orthorhombic potassium magnesium nitride (KMgN) in No. 64 / r²SCAN / atomic volume 19.9 Å³ per atom
LiH2PO4 in P1 / r²SCAN+D4 / heat of formation -1.95 eV per atom [observed: LiH2PO4 (Pna21): formation enthalpy = -1586.6 kJ/mol (298 K)]
CsNaIn2Te4 in P4/nbm / r²SCAN+rVV10 / theoretical electronic band gap 1.11 eV
rhombohedral BaRh2Zn intermetallic in No. 166, compare: structure / GGA-PBEsol / V0 (PBEsol) 18.51 Å³ per atom / formation energy calculated with the PBEsol functional -0.265 eV per atom